First-principles data

HSE06 ΔSCF on r2SCAN geometries gives an In atom (neighbours O at 2.12, 2.13, 2.16, 2.35 and 2.48 Å; H at 1.88 Å; nearest metal Ga at 3.08 Å; 1.88 Å from the defect) at interstitial H (charge -1; as H on metal; nearest metals In at 1.9 Å, Ga at 2.0 Å, Zn at 2.6 Å, Ga at 3.1 Å and Zn at 3.4 Å) in amorphous InGaZnO4 (remark: not checked against measurements; a learned potential made the glass; usually not the lowest form at this charge; without the cell's charged background, about 0.2 eV higher per unit of positive charge) a ΔBE(In 3d) relative to the In mean in the defect-free film of -0.04 eV.
LAK ΔSCF on r2SCAN geometries gives an In atom (neighbours O at 2.01, 2.08 and 2.08 Å; H at 1.83 Å; nearest metal Ga at 3.17 Å; 1.83 Å from the defect) at an O vacancy holding one H (charge -1; as H on metal; the missing O was bonded to 2 In and 2 Zn; nearest metals In at 2.1 Å, Zn at 2.2 Å, Zn at 2.3 Å, In at 2.4 Å and In at 2.8 Å) in amorphous In-Ga-Zn oxide (In:Ga:Zn = 4:2:3) (remark: not checked against measurements; a learned potential made the glass; it may ionize in a larger cell; metals trap two of the electrons, and in HSE06 such forms are almost never as stable as charge +1; without the cell's charged background, about 0.2 eV higher per unit of positive charge) a ΔBE(In 3d) relative to the In mean in the defect-free film of 0.51 eV.
LAK ΔSCF on r2SCAN geometries predicts that an In atom (neighbours O at 2.05, 2.13, 2.17 and 2.20 Å; H at 1.82 Å; nearest metal In at 3.24 Å; 1.82 Å from the defect) at interstitial H (charge -1; as H on metal; nearest metals In at 1.8 Å, In at 2.0 Å, In at 2.5 Å, In at 3.3 Å and In at 3.7 Å) in amorphous In2O3 (remark: not checked against measurements; a learned potential made the glass; usually not the lowest form at this charge; without the cell's charged background, about 0.2 eV higher per unit of positive charge) has a ΔBE(In 3d) relative to the In mean in the defect-free film of -0.12 eV.
r2SCAN ΔSCF predicts that an In atom (neighbours O at 2.10, 2.11, 2.11 and 2.22 Å; H at 1.97 Å; nearest metal In at 3.24 Å; 1.97 Å from the defect) at an O vacancy holding one H (charge -1; as H on metal; the missing O was bonded to 3 In; nearest metals In at 2.1 Å, In at 2.2 Å, In at 2.4 Å, Ga at 2.9 Å and In at 3.5 Å) in a-In–Ga–Zn–O with cation ratio In:Ga:Zn = 10:1:1 (remark: not checked against measurements; a learned potential made the glass; it may ionize in a larger cell; metals trap two of the electrons, and in HSE06 such forms are almost never as stable as charge +1; includes a lasting rearrangement of the glass; without the cell's charged background, about 0.2 eV higher per unit of positive charge) has a ΔBE(In 3d) relative to the In mean in the defect-free film of 0.08 eV.
LAK ΔSCF on r2SCAN geometries gives an In atom (neighbours O at 2.00, 2.05, 2.08 and 2.14 Å; nearest metal Zn at 2.86 Å; 2.61 Å from the defect) at interstitial H (charge +1; as a hydroxyl; nearest metals In at 2.6 Å, In at 2.7 Å, In at 2.8 Å, Ga at 2.8 Å and In at 3.0 Å) in a-In–Ga–Zn–O with cation ratio In:Ga:Zn = 3:1:1 (remark: not checked against measurements; a learned potential made the glass; without the cell's charged background, about 0.2 eV higher per unit of positive charge) a ΔBE(In 3d) relative to the In mean in the defect-free film of 0.36 eV.
r2SCAN ΔSCF predicts that a random atom in a-In–Ga–Zn–O with cation ratio In:Ga:Zn = 1:2:1 (pristine) (remark: not checked against measurements; a learned potential made the glass) has an In 3d core-level binding energy shift relative to the In average in the defect-free film (maximum over 8 sites) of 0.59 eV, a site-to-site variation (1σ) in the In 3d core-level shift across 8 sites of 0.36 eV, an In 3d XPS binding-energy shift from the element's average in the defect-free film (mean over the 5 sites 5-fold coordinated by O) of 0.24 eV, an In 3d XPS binding-energy shift from the element's average in the defect-free film (mean over the 3 sites 6-fold coordinated by O) of -0.26 eV, a mean O 1s core-level binding-energy shift over 32 sites (relative to the O mean in the defect-free film) of 0.06 eV and an O 1s chemical shift with respect to the average O 1s binding energy in the defect-free film, lowest of 32 sites of -0.84 eV.
r2SCAN ΔSCF predicts that an In atom (with a share of the trapped electrons; neighbours O at 2.16, 2.21 and 2.26 Å; nearest metal Zn at 2.74 Å; 2.02 Å from the defect) at an O vacancy (charge 0; the missing O was bonded to 3 In and 1 Zn; nearest metals Zn at 1.8 Å, In at 2.0 Å, In at 2.5 Å, In at 2.7 Å and Zn at 2.8 Å) in amorphous indium zinc oxide with an atomic In:Zn ratio of 1:1 (remark: not checked against measurements; a learned potential made the glass) has a ΔBE(In 3d) relative to the In mean in the defect-free film of -0.35 eV.
HSE06 ΔSCF on r2SCAN geometries gives an In atom (neighbours O at 2.10, 2.10, 2.15 and 2.19 Å; H at 1.87 Å; nearest metal Zn at 2.92 Å; 1.87 Å from the defect) at interstitial H (charge -1; as H on metal; nearest metals In at 1.9 Å, In at 2.0 Å, In at 2.2 Å, In at 3.2 Å and Zn at 3.3 Å) in amorphous indium zinc oxide with an atomic In:Zn ratio of 5:1 (remark: not checked against measurements; a learned potential made the glass; usually not the lowest form at this charge; without the cell's charged background, about 0.2 eV higher per unit of positive charge) a ΔBE(In 3d) relative to the In mean in the defect-free film of 0.21 eV.
LAK ΔSCF on r2SCAN geometries gives an In atom (neighbours O at 2.12, 2.14, 2.15, 2.19 and 2.35 Å; H at 1.75 Å; nearest metal Ga at 2.97 Å; 1.75 Å from the defect) at interstitial H (charge -1; as H on metal; nearest metals In at 1.8 Å, In at 1.9 Å, Ga at 2.8 Å, In at 3.4 Å and Ga at 3.5 Å) in a-In–Ga–Zn–O with cation ratio In:Ga:Zn = 2:1:1 (remark: not checked against measurements; a learned potential made the glass; usually not the lowest form at this charge; without the cell's charged background, about 0.2 eV higher per unit of positive charge) a ΔBE(In 3d) relative to the In mean in the defect-free film of -0.26 eV.
r2SCAN ΔSCF predicts that a metal with a share of the trapped electrons at an O vacancy holding one H (charge -1; with two electrons trapped on metals) in a-In–Ga–Zn–O with cation ratio In:Ga:Zn = 1:1:2 (remark: not checked against measurements; a learned potential made the glass; without the cell's charged background, about 0.2 eV higher per unit of positive charge; most sites may ionize in a larger cell; most sites include a lasting rearrangement of the glass; most sites are probably less stable than at charge +1) has a mean In 3d core-level binding-energy shift over 14 In sites (relative to the In mean in the defect-free film) of -0.35 eV, an In 3d BE shift vs. the defect-free film's In mean (lowest of 14 In sites) of -0.72 eV, an Eb(In 3d, highest of 14 In sites) − Eb(In 3d, defect-free film mean) of 0.00 eV, an In 3d XPS binding-energy shift from the element's average in the defect-free film (mean over the 3 sites 3-fold coordinated by O) of -0.13 eV and an In 3d XPS binding-energy shift from the element's average in the defect-free film (mean over the 9 sites 4-fold coordinated by O) of -0.45 eV.
LAK ΔSCF on r2SCAN geometries gives an In atom (neighbours O at 2.05, 2.12, 2.13, 2.15 and 2.17 Å; nearest metal Zn at 2.91 Å) in amorphous indium zinc oxide with an atomic In:Zn ratio of 1:2 (sample 1, generated by quenching, no defect introduced) (remark: not checked against measurements; a learned potential made the glass) a ΔBE(In 3d) relative to the In mean in the defect-free film of -0.11 eV.
LAK ΔSCF on r2SCAN geometries gives an In atom (with a share of the trapped electrons; neighbours O at 2.09, 2.12, 2.19 and 2.25 Å; nearest metal Zn at 3.02 Å; 2.27 Å from the defect) at an O vacancy (charge 0; the missing O was bonded to 2 In and 2 Zn; nearest metals Zn at 2.1 Å, In at 2.3 Å, Zn at 2.3 Å, In at 2.5 Å and Zn at 2.9 Å) in a-In–Ga–Zn–O with cation ratio In:Ga:Zn = 5:1:6 (remark: not checked against measurements; a learned potential made the glass; it may ionize in a larger cell) a ΔBE(In 3d) relative to the In mean in the defect-free film of -0.74 eV.
r2SCAN ΔSCF predicts that an In atom (neighbours O at 2.18, 2.28, 2.34, 2.39, 2.40 and 2.46 Å; H at 1.90 Å; nearest metal Ga at 3.04 Å; 1.9 Å from the defect) at interstitial H (charge -1; as H on metal; nearest metals In at 1.9 Å, In at 2.0 Å, Zn at 3.1 Å, Zn at 3.2 Å and In at 3.3 Å) in amorphous In-Ga-Zn oxide (In:Ga:Zn = 2:1:2) (remark: not checked against measurements; a learned potential made the glass; the structure isn't a minimum in HSE06; usually not the lowest form at this charge; without the cell's charged background, about 0.2 eV higher per unit of positive charge) has a ΔBE(In 3d) relative to the In mean in the defect-free film of 0.17 eV.